## bare TiN(100), reaction Ru(cymene)(chd) → Ru(cymene)* + chd* (Ru(cymene)(chd) = (1,3-cyclohexadiene)(p-cymene)ruthenium) at a full inhibitor layer of butanethiol (bound by BuSH → C4H9S* + ½ H2; 5.6 per nm²), 1.78 nm² cell
rev-vdW-DF2//r²SCAN+rVV10 results
remark: not checked against measurements; a structure isn't fully relaxed; a surface atom is drawn up, over an unknown barrier; its electronic state is in doubt; the inhibitors move aside, over an unknown barrier; the reference layer relaxed to a lower form; the top may be a constrained point on the way into the layer
transition-state energy (relative to the separated reactants): 8.58 eV

## Ru(0001) (clean surface), reaction Hf(NMe2)4 → Hf(NMe2)3* + NMe2* (Hf(NMe2)4 = tetrakis(dimethylamido)hafnium) at a full inhibitor layer of 1,3-diisopropylimidazol-2-ylidene (bound by IiPr → C9H15N2* + ½ H2; 1.9 per nm²), 1.57 nm² supercell
rev-vdW-DF2//r²SCAN+rVV10 results
remark: not checked against measurements; from a constrained structure, not a true saddle
transition-state energy (relative to the separated reactants): 4.30 eV
activation barrier (from the adsorbed state): 4.93 eV
shift of the transition-state energy by the inhibitor (inhibited less uninhibited surface, each at its best site): 6.85 eV